First-principles data

optB88-vdW//rev-vdW-DF2 predicts that CH2CCH(CH2)O adsorbed on Ir(100) (remark: the same calculation in rev-vdW-DF2 missed its lab check) has a formation energy relative to CH4(g), H2O(g) and H2(g) of 3.19 eV.